Calculated properties

tetragonal KNbO₃ [P4mm, No. 99], Mo substituting for Nb (MoNb), 1 in every 6 substituted by HSE06 → theoretical largest gap near EF 2.467 eV, theoretical gap between the highest occupied and lowest unoccupied levels 0.000 eV
monoclinic AuAg₅Zn₆ [C2/m, No. 12], (100) slab, 20.3 Å slab by SG4 → D(E) averaged from about 0.2 eV below to about 0.2 eV above EF 0.291 states/eV per atom
Sr2Ru3O8 [C2/m], neutral Ru vacancy (site 1 of 2), 26-atom cell by r²SCAN+rVV10 → D(E) averaged from about 0.4 eV below to about 0.4 eV above EF 0.345 states/eV per atom, spin polarisation in the vicinity of the Fermi level 31.35 %, total spin moment per cell 8.001 Bohr magnetons, largest local magnetic moment (spin contribution) 1.743 Bohr magnetons
orthorhombic CdCl₂ [Fdd2, No. 43] by PBEsol → lattice parameter a 8.039 Å, b-axis length 8.040 Å, c-axis lattice parameter 11.35 Å, ρ_calc 3.321 g/cc, mean NN distance 2.468 Å, mean nearest-neighbour (NN) distance of chlorine for a coordination number of 2 2.468 Å; vs experiment: CdCl2 (R-3m): density = 4.05 g/cm³ (given as relative density)
rock-salt HfC [Fm3̄m, No. 225], Bi substituting for Hf (BiHf), 1 in every 16 substituted by r2SCAN → D(E) averaged from about 0.4 eV below to about 0.4 eV above EF 0.198 states/eV per atom
Hg4SSe3 [Amm2] by r2SCAN → Hill shear modulus 13.45 GPa, Young's modulus (Voigt–Reuss–Hill average) 37.13 GPa, isotropic Poisson ratio (VRH) 0.380, aggregate compressional wave velocity VP 3.002 km s⁻¹, aggregate shear-wave velocity VS 1.319 km s⁻¹, ΘD (elastic) 144.7 K
MoSi2-type Ti₂Pd, Al substituting for Ti (AlTi), 1 in every 18 substituted by PET-MAD-S 1.6 (machine-learned potential) → ΔE_sub -0.27 eV
orthorhombic Rh₅Sn [Cmmm, No. 65], (010) slab, 5.8 Å slab by LDA → WF 5.08 eV